Calculated properties

| crystal | case | theory | remark | average interatomic distance in the bonds that stretch [Å] |
|---|---|---|---|---|
| OH-terminated α-cristobalite SiO$_2$(101) with 4.9 single Si-OH groups per nm² | band of the O-C stretch of CH3 bonded to O (mixed with the skeletal bend at Hf bonded to five O; the 3rd highest in wavenumber of 3 such; one mode per cell) at the reacting site after the step O-H* + Hf(OMe)4 → O-Hf(OMe)3* + MeOH, slab model with a cell area of 1.6 nm² | rev-vdW-DF2 | the product may have lower forms | 1.431 |